Relaxed structures from a DFT study of Au on Ga's site at the Ga core of the 90° Shockley partial in GaAs (F-43m)

They can include metastable forms and reference structures, such as a clean host or a free molecule. Learned potentials proposed many of the starting structures, and made any amorphous part.

The defect in the dipole's cell (As288AuGa287, charge -2), relaxed in r2SCAN:
576
Lattice="19.6274 -19.6999 0.0151 21.968 19.6999 -0.0305 0 0 16.0337" pbc="T T T"
As 20.442 -16.828 0.014
Ga 22.731 -15.995 0.019
As 15.678 -13.541 0.01
As 22.628 -13.539 0.013
Ga 17.998 -12.721 0.014
Ga 24.907 -12.67 0.005
As 10.974 -10.272 0.019
As 17.968 -10.263 0.011
As 24.881 -10.229 0.004
Ga 20.286 -9.441 0.009
As 20.317 -6.986 0.01
As 27.202 -6.976 0.002
Ga 15.702 -6.155 0.002
Ga 22.632 -6.155 0.007
Ga 29.504 -6.175 0.014
Ga 8.619 -6.103 0.018
As 15.819 -3.702 -0.001
As 22.74 -3.704 0.011
As 29.545 -3.735 0.005
As 8.556 -3.634 0.023
Ga 3.831 -2.868 0.017
Ga 18.176 -2.882 0.005
Ga 25.053 -2.861 0
As 18.484 -0.437 -0.006
As 25.306 -0.419 0.025
Ga 1.14 0.415 0.026
Ga 20.811 0.408 -0.003
As 28.12 2.817 0.004
As 35.442 2.818 -0.008
As 7.644 2.898 -0.002
As 21.117 2.857 -0.005
Ga 23.457 3.693 -0.001
Ga 37.749 3.7 -0.015
As 16.675 6.143 -0.012
As 30.585 6.067 0.013
As 23.574 6.154 -0.002
Ga 32.92 6.932 -0.01
Ga 18.974 6.965 -0.011
Ga 25.908 6.974 0.004
As 19.015 9.419 -0.009
As 25.949 9.439 -0.003
Ga 14.435 10.219 0.012
Ga 21.315 10.252 -0.012
Ga 28.279 10.261 0.005
As 14.41 12.652 0.043
As 21.287 12.71 -0.019
As 28.266 12.733 -0.007
Ga 16.693 13.472 -0.022
Ga 23.59 13.538 -0.016
As 23.493 15.995 -0.025
Ga 18.862 16.796 -0.026
As 3.486 -0.416 0.091
Ga 8.065 0.441 0.105
Ga 30.535 3.56 0.051
Ga 31.85 -3.007 0.152
Au 13.879 0.592 0.221
As 32.364 -0.617 0.584
Ga 11.707 0.719 1.552
As 34.677 -0.601 1.717
As 12.229 -3.616 1.884
As 28.688 -0.45 1.939
As 10.945 3.017 1.945
As 16.988 -16.823 2.007
Ga 19.29 -15.991 2.017
As 19.173 -13.54 2.014
As 26.049 -13.495 1.996
Ga 14.461 -12.762 2.014
Ga 21.477 -12.716 2.015
As 14.461 -10.278 2.011
As 21.441 -10.263 2.011
As 28.307 -10.241 1.991
Ga 16.797 -9.45 2.017
Ga 30.617 -9.485 1.997
Ga 9.809 -9.411 2.027
Ga 23.742 -9.427 2.011
As 30.607 -7.065 2.001
As 16.835 -6.984 2.024
As 23.769 -6.979 2.008
As 9.822 -6.919 2.022
Ga 19.17 -6.166 2.017
Ga 26.074 -6.158 2.003
Ga 12.169 -6.091 1.959
As 5.051 -3.666 2.028
As 19.287 -3.708 2.024
As 26.159 -3.709 2
Ga 35.104 -3.007 1.976
Ga 14.657 -2.917 2.011
Ga 21.621 -2.87 2.014
Ga 28.466 -2.906 2.005
As 21.873 -0.418 2.028
Ga 17.334 0.375 1.98
Ga 24.203 0.429 2.007
Ga 39.312 0.426 1.973
As 17.638 2.833 1.972
As 4.25 2.872 2.007
As 24.601 2.87 2.008
Ga 34.136 3.551 1.99
Ga 19.962 3.669 1.987
Ga 26.986 3.672 2.006
Ga 6.498 3.767 1.977
Ga 13.197 3.879 1.981
As 20.104 6.131 1.993
As 27.069 6.142 2.011
As 34.09 6.057 1.987
As 13.259 6.289 2.011
Ga 29.426 6.922 2.023
Ga 8.703 7.032 1.952
Ga 15.576 6.987 1.996
Ga 22.419 6.971 1.998
As 15.587 9.421 2.009
As 22.468 9.434 1.995
As 29.457 9.415 2.007
Ga 17.875 10.241 1.996
Ga 24.785 10.267 1.998
As 17.842 12.686 1.99
As 24.77 12.73 1.992
Ga 20.126 13.52 1.986
Ga 27.091 13.57 1.998
As 20.025 15.972 1.973
Ga 22.303 16.812 1.977
As 21.996 19.27 1.988
Ga 32.895 -6.286 2.087
Ga 7.375 -2.786 2.064
As 15.018 -0.519 2.103
Ga 4.695 0.427 2.07
As 31.685 2.748 2.1
As 32.856 -3.86 2.177
As 7.095 -0.326 2.212
Ga 30.967 0.367 2.332
As 11.758 -0.387 3.77
Ga 35.722 0.399 3.827
Ga 11.179 -2.788 3.937
As 38.114 -0.432 3.906
Ga 27.635 0.388 3.937
As 14.265 2.861 3.948
As 20.447 -16.83 4.02
Ga 22.736 -15.996 4.028
As 15.674 -13.554 4.013
As 22.622 -13.546 4.019
Ga 17.997 -12.73 4.016
Ga 24.91 -12.714 4.016
As 10.975 -10.279 4.026
As 17.972 -10.272 4.016
As 24.867 -10.27 4.012
Ga 27.16 -9.462 4.001
Ga 13.299 -9.413 4.011
Ga 20.29 -9.447 4.015
As 20.328 -6.992 4.013
As 27.158 -7.034 4.007
As 13.322 -6.927 3.997
Ga 29.468 -6.317 4.005
Ga 15.684 -6.156 4.042
Ga 22.641 -6.154 4.011
Ga 8.673 -6.018 4.033
As 29.452 -3.908 3.992
As 36.245 -3.761 3.996
As 22.755 -3.701 4.01
As 8.697 -3.508 4.044
Ga 3.804 -2.878 4.019
Ga 18.139 -2.872 4.025
Ga 25.071 -2.871 4.004
As 3.479 -0.421 4.021
As 18.401 -0.418 4.046
As 25.319 -0.419 4
Ga 1.156 0.417 3.999
Ga 20.761 0.412 4.033
As 28.129 2.822 4.03
As 35.415 2.844 3.975
As 21.105 2.861 3.998
As 7.564 3.007 4.012
Ga 16.564 3.667 3.993
Ga 23.45 3.698 4.002
Ga 37.749 3.686 3.971
Ga 9.833 3.843 3.98
As 16.675 6.124 3.999
As 23.576 6.161 4.004
As 9.837 6.267 3.959
Ga 32.93 6.925 4.002
Ga 18.974 6.95 3.999
Ga 25.911 6.986 4.007
Ga 12.129 7.052 4.015
As 19.013 9.405 3.996
As 12.125 9.471 4.011
As 25.962 9.457 4.003
Ga 14.444 10.2 4.02
Ga 21.31 10.243 3.999
Ga 28.297 10.29 4.004
As 14.43 12.625 4.046
As 21.282 12.7 3.991
As 28.307 12.776 3.999
Ga 16.694 13.49 3.997
Ga 23.582 13.529 3.993
As 23.476 15.984 3.983
Ga 18.863 16.816 3.964
As 15.774 -3.701 4.06
Ga 14.052 0.383 4.123
Ga 30.559 3.588 4.103
As 30.586 6.081 4.056
Ga 31.671 -3.043 4.182
Ga 8.075 0.621 4.324
As 31.145 -0.64 4.665
Ga 10.288 0.622 5.397
As 28.881 -0.606 5.788
As 34.819 -0.473 5.879
Ga 39.268 0.412 5.928
As 10.935 2.943 5.933
As 16.961 -16.833 6.011
Ga 19.272 -16.006 6.021
As 19.163 -13.551 6.023
As 26.041 -13.495 6.037
Ga 14.504 -12.72 6.02
Ga 21.469 -12.727 6.024
As 14.485 -10.252 6.011
As 21.435 -10.271 6.021
As 28.305 -10.238 6.01
Ga 30.608 -9.457 6.032
Ga 9.814 -9.407 6.029
Ga 16.82 -9.449 6.025
Ga 23.735 -9.437 6.015
As 16.863 -6.995 6.026
As 23.761 -6.989 6.017
As 30.603 -7.033 6.035
As 9.827 -6.915 6.034
Ga 19.191 -6.162 6.017
Ga 26.066 -6.184 6.014
Ga 12.175 -6.073 6.019
As 5.007 -3.706 6.02
As 19.316 -3.706 6.011
As 26.136 -3.741 6.016
As 12.227 -3.585 6.026
Ga 28.441 -3.008 5.986
Ga 21.652 -2.866 6.017
Ga 35.087 -2.936 5.982
Ga 7.31 -2.817 6.028
As 21.946 -0.416 6.008
Ga 24.281 0.431 6.017
As 4.23 2.875 6.026
As 17.678 2.854 6.009
As 24.599 2.879 6.011
Ga 13.23 3.724 5.966
Ga 19.996 3.68 6.009
Ga 26.967 3.687 6.009
Ga 34.228 3.668 6.019
Ga 6.488 3.765 6.038
As 20.114 6.141 6.008
As 34.151 6.137 6.004
As 13.251 6.173 5.989
As 27.067 6.153 6.014
Ga 8.7 7.028 5.98
Ga 15.556 6.952 6.003
Ga 22.427 6.971 6.009
Ga 29.414 6.963 6.033
As 15.581 9.39 6.015
As 22.467 9.43 6.005
As 29.452 9.442 6.015
Ga 17.872 10.22 5.998
Ga 24.782 10.254 6.007
As 17.847 12.667 5.989
As 24.755 12.713 5.999
Ga 20.125 13.526 5.991
Ga 27.071 13.539 5.998
As 20.023 15.984 5.973
Ga 22.303 16.823 5.984
As 22.001 19.283 5.969
Ga 32.907 -6.286 6.058
As 32.876 -3.859 6.108
Ga 14.64 -2.805 6.072
As 6.756 -0.406 6.119
Ga 4.48 0.412 6.072
Ga 17.303 0.407 6.087
As 31.902 2.806 6.108
As 14.924 -0.352 6.25
Ga 32.558 0.408 6.337
As 10.195 -0.39 7.68
Ga 10.819 -2.782 7.931
Ga 35.927 0.366 7.884
Ga 9.864 3.788 7.948
As 20.429 -16.832 8.032
Ga 22.716 -15.997 8.036
As 15.681 -13.545 8.028
As 22.622 -13.539 8.031
Ga 18.003 -12.728 8.033
Ga 24.9 -12.67 8.026
As 10.981 -10.261 8.037
As 17.978 -10.27 8.031
As 24.878 -10.227 8.023
Ga 13.315 -9.429 8.019
Ga 20.294 -9.441 8.027
Ga 27.178 -9.41 8.011
As 13.359 -6.955 8
As 20.334 -6.983 8.025
As 27.203 -6.968 8.022
Ga 15.71 -6.156 8.025
Ga 29.509 -6.172 8.034
Ga 8.598 -6.123 8.039
Ga 22.651 -6.147 8.025
As 36.248 -3.792 7.968
As 8.509 -3.665 8.044
As 15.84 -3.701 8.021
As 22.778 -3.689 8.022
As 29.562 -3.725 8.033
Ga 3.819 -2.87 8.036
Ga 18.2 -2.878 8.023
Ga 25.104 -2.857 8.029
As 18.545 -0.434 8.012
As 25.504 -0.415 7.955
As 38.243 -0.439 7.965
Ga 1.122 0.411 8.047
Ga 20.867 0.413 8.017
Ga 27.911 0.405 7.972
As 35.443 2.812 8.006
As 7.626 2.881 8.012
As 21.136 2.865 8.015
As 28.18 2.854 7.989
As 14.35 3.006 8.003
Ga 16.635 3.749 8.014
Ga 23.472 3.697 8.023
Ga 37.751 3.694 8.001
As 30.597 6.104 8.027
As 9.834 6.221 7.971
As 16.706 6.185 8.015
As 23.579 6.156 8.017
Ga 32.936 6.947 8.009
Ga 12.134 6.997 7.991
Ga 19 6.99 8.012
Ga 25.912 6.966 8.024
As 12.129 9.427 8.003
As 19.023 9.437 8.01
As 25.947 9.431 8.016
Ga 14.438 10.192 8.016
Ga 21.32 10.263 8.008
Ga 28.273 10.252 8.024
As 14.42 12.619 8.037
As 21.286 12.718 8
As 28.25 12.719 8.011
Ga 16.695 13.467 7.986
Ga 23.588 13.542 8.003
As 23.483 15.996 7.994
Ga 18.866 16.798 7.979
As 3.464 -0.418 8.113
Ga 7.907 0.397 8.103
Ga 30.588 3.616 8.066
Ga 31.883 -3.019 8.163
Ga 13.875 0.626 8.304
As 32.448 -0.631 8.572
Ga 11.643 0.621 9.35
As 34.713 -0.622 9.755
As 12.25 -3.571 9.881
As 10.962 2.944 9.927
As 16.982 -16.826 10.029
Ga 19.286 -15.995 10.04
As 19.174 -13.543 10.037
As 26.042 -13.5 10.013
Ga 14.47 -12.753 10.033
Ga 21.477 -12.715 10.035
As 14.471 -10.271 10.029
As 21.446 -10.259 10.031
As 28.3 -10.234 10.008
Ga 30.604 -9.463 10.01
Ga 9.818 -9.398 10.046
Ga 16.807 -9.449 10.033
Ga 23.746 -9.418 10.031
As 16.854 -6.985 10.036
As 23.781 -6.967 10.029
As 30.598 -7.043 10.03
As 9.834 -6.904 10.036
Ga 19.189 -6.161 10.03
Ga 12.184 -6.056 9.968
Ga 26.087 -6.138 10.029
As 5.036 -3.673 10.048
As 19.325 -3.704 10.031
As 26.201 -3.686 10.035
Ga 35.129 -3.031 9.987
Ga 21.664 -2.86 10.028
Ga 14.697 -2.815 9.999
As 22.008 -0.414 10.009
As 28.845 -0.433 10.039
Ga 17.505 0.405 10.032
Ga 24.377 0.415 10
Ga 39.293 0.42 9.994
As 4.235 2.869 10.023
As 17.71 2.865 10.016
As 24.64 2.869 10.017
Ga 34.149 3.568 10.009
Ga 20.015 3.694 10.021
Ga 27.022 3.652 10.04
Ga 6.485 3.757 9.986
Ga 13.207 3.831 9.981
As 27.088 6.13 10.021
As 34.104 6.071 10.005
As 20.124 6.151 10.016
As 13.265 6.251 10.013
Ga 29.437 6.932 10.05
Ga 8.693 7.038 9.964
Ga 15.573 6.989 10.02
Ga 22.435 6.982 10.021
As 15.582 9.422 10.029
As 22.473 9.442 10.014
As 29.464 9.424 10.026
Ga 17.871 10.244 10.015
Ga 24.788 10.268 10.017
As 17.836 12.69 10.008
As 24.766 12.73 10.011
Ga 20.121 13.525 10.005
Ga 27.085 13.565 10.019
As 20.017 15.977 9.991
Ga 22.296 16.815 9.998
As 21.989 19.273 10.017
Ga 32.908 -6.332 10.074
As 32.906 -3.93 10.145
Ga 28.522 -2.883 10.061
Ga 7.355 -2.795 10.092
As 15.218 -0.403 10.056
Ga 4.664 0.423 10.102
As 31.716 2.796 10.103
As 7.046 -0.34 10.252
Ga 31.178 0.395 10.342
As 11.795 -0.363 11.661
Ga 11.208 -2.748 11.944
As 38.106 -0.433 11.938
Ga 35.71 0.392 11.875
Ga 9.832 3.833 11.935
As 20.449 -16.829 12.043
Ga 22.738 -15.995 12.049
As 15.675 -13.555 12.033
As 22.626 -13.543 12.04
Ga 17.997 -12.729 12.037
Ga 24.914 -12.707 12.032
As 10.982 -10.27 12.043
As 17.975 -10.27 12.035
As 24.874 -10.259 12.031
Ga 13.304 -9.397 12.024
Ga 20.293 -9.442 12.034
Ga 27.166 -9.438 12.02
As 20.336 -6.986 12.033
As 27.173 -7.006 12.032
As 13.33 -6.908 12.004
Ga 29.47 -6.231 12.036
Ga 15.69 -6.129 12.03
Ga 22.65 -6.143 12.033
Ga 8.682 -6.007 12.047
As 36.244 -3.765 12.026
As 15.796 -3.671 12.033
As 22.779 -3.691 12.032
Ga 3.805 -2.877 12.043
Ga 18.172 -2.865 12.024
Ga 25.102 -2.853 12.045
As 25.421 -0.412 12.039
Ga 1.161 0.417 12.034
Ga 20.879 0.411 12.024
As 35.407 2.841 12
As 14.277 2.873 11.961
As 21.142 2.867 12.023
As 7.567 2.992 12.012
Ga 16.572 3.68 12.013
Ga 23.483 3.693 12.025
Ga 37.741 3.683 11.994
As 16.678 6.137 12.02
As 23.592 6.159 12.019
As 9.837 6.261 11.955
Ga 32.935 6.933 12.02
Ga 18.978 6.96 12.018
Ga 25.926 6.981 12.021
Ga 12.121 7.069 11.992
As 19.012 9.414 12.015
As 12.121 9.486 12.01
As 25.97 9.454 12.016
Ga 14.441 10.209 12.041
Ga 21.31 10.25 12.017
Ga 28.303 10.294 12.023
As 21.279 12.706 12.01
As 28.315 12.781 12.015
Ga 16.689 13.489 12.017
Ga 23.581 13.533 12.011
As 23.474 15.988 12.004
Ga 18.859 16.816 11.988
As 29.519 -3.819 12.061
As 8.716 -3.498 12.053
Ga 31.803 -3.017 12.12
As 3.493 -0.418 12.073
As 18.55 -0.425 12.052
Ga 27.791 0.347 12.133
Ga 14.104 0.386 12.058
As 28.155 2.817 12.065
Ga 30.567 3.586 12.126
As 30.596 6.084 12.075
As 14.423 12.631 12.07
Ga 8.114 0.61 12.329
As 31.448 -0.679 12.442
Ga 10.374 0.64 13.34
As 10.923 2.974 13.909
Ga 13.192 3.801 13.918
As 16.962 -16.832 14.033
Ga 19.273 -16.004 14.042
As 19.165 -13.547 14.043
As 26.051 -13.493 14.049
Ga 14.497 -12.72 14.035
Ga 21.471 -12.721 14.043
As 21.438 -10.265 14.04
As 14.481 -10.249 14.025
As 28.311 -10.236 14.021
Ga 9.818 -9.4 14.047
Ga 16.813 -9.438 14.035
Ga 23.739 -9.425 14.032
Ga 30.61 -9.445 14.038
As 16.853 -6.98 14.028
As 23.77 -6.976 14.039
As 30.603 -7.022 14.046
As 9.839 -6.904 14.047
Ga 19.185 -6.16 14.032
Ga 12.186 -6.051 14.028
Ga 26.074 -6.149 14.037
As 5.028 -3.695 14.037
As 19.308 -3.706 14.029
As 12.264 -3.563 14.026
Ga 21.644 -2.868 14.03
Ga 35.091 -2.933 14.019
Ga 7.34 -2.813 14.043
Ga 28.463 -2.82 14.031
As 34.856 -0.474 13.954
As 21.949 -0.421 14.037
Ga 17.352 0.388 14.029
Ga 24.275 0.42 14.028
Ga 39.267 0.411 13.954
As 17.666 2.844 14.024
As 4.25 2.878 14.043
As 24.612 2.871 14.035
Ga 19.985 3.676 14.023
Ga 26.983 3.689 14.043
Ga 34.206 3.659 14.041
Ga 6.508 3.767 14.042
As 20.114 6.138 14.022
As 34.146 6.13 14.022
As 13.239 6.232 13.973
As 27.07 6.156 14.034
Ga 8.711 7.028 13.983
Ga 15.552 6.971 14.02
Ga 22.429 6.968 14.022
As 15.578 9.41 14.041
As 22.47 9.429 14.018
As 29.459 9.442 14.034
Ga 17.871 10.227 14.018
Ga 24.786 10.256 14.019
As 17.844 12.672 14.012
As 24.763 12.717 14.013
Ga 20.122 13.529 14.011
Ga 27.081 13.548 14.014
As 20.02 15.986 13.998
Ga 22.302 16.824 14.007
As 22 19.283 13.997
Ga 32.904 -6.264 14.086
As 32.876 -3.843 14.133
As 26.179 -3.708 14.051
Ga 14.685 -2.771 14.052
As 28.985 -0.458 14.086
Ga 4.547 0.42 14.11
As 31.886 2.778 14.13
Ga 29.418 6.958 14.054
As 6.852 -0.393 14.178
As 15.003 -0.347 14.165
Ga 32.56 0.375 14.281
As 10.453 -0.316 15.71
Ga 10.887 -2.756 15.948
Ga 27.65 0.36 15.912
Ga 35.956 0.384 15.919
Ga 9.876 3.804 15.945
Ga 13.307 -9.433 16.033
Ga 27.182 -9.417 16.025
As 13.351 -6.958 16.014
As 36.242 -3.79 16.005
As 38.254 -0.44 15.998
As 14.175 3.052 15.972
Ga 16.517 3.688 16.004
As 9.846 6.233 15.984
Ga 12.141 7.013 16.002
As 12.133 9.439 16.012
